{"compound": "originally adsorbate-free Ge(100) with buckled dimer rows in p(2×2) order, with 9.4 Br nm⁻² added by adsorption", "system": "removal of one surface atom as GeBr3(g), 1.28 nm² cell", "method": "rev-vdW-DF2//r2SCAN+rVV10", "remark": "not checked against measurements; a rebuilt layer, which a real surface needn't reach; an upper bound", "ΔE_removal at the most favorable site found, with any ligands drawn from the surface [eV]": 1.65}